DFT results

Si at the Σ3(111)[1-10] coherent twin boundary in fcc Rh, sitting substitutionally on Rh positions, solute excess counted as 3.2 solute atoms per nm²
functional: r²SCAN
nearest-neighbor Si-Rh distance (shortest): 2.63 angstrom
Bader charge on the silicon solute: 0.65 e
Δδn (normal expansion, relative to clean GB): -0.03 angstrom